Simulation summary

DFT (PBEsol) predicts that MnNbCo4 (F-43m, cubic) (superlattice with a 1 + 1 repeat) has a density of states within about 0.4 eV of the Fermi energy of 1.193 states/eV per atom, a spin polarisation near the Fermi level of -41.23 % and a maximum atom-resolved spin moment of 3.123 μB. DFT (r2SCAN) gives Nb6InSn (Pm-3, cubic) (superlattice with a 1 + 1 repeat) (remark: doubtful: the average over energy may be far from the value at the Fermi level itself, and can even change the other way) a density of states within about 0.4 eV of the Fermi energy of 1.179 states/eV per atom. r2SCAN+D3(BJ)-ATM gives Pd2AgGa (P4/mmm, tetragonal) a density of states within about 0.4 eV of the Fermi energy of 0.279 states/eV per atom. DFT (r2SCAN) predicts that ordered Mo0.5W0.5Al5 (P312, trigonal) (superlattice with a 1 + 1 repeat) has a density of states within about 0.4 eV of the Fermi energy of 0.177 states/eV per atom.